Simulation summary

formula	method	work of separation [J/m²]	shortest distance across [Å]	interface dipole [eV]
film of hexagonal gallium nitride (10-10) on orthorhombic distrontium silicide (100)	r2SCAN+rVV10	1.58	2.48	1.72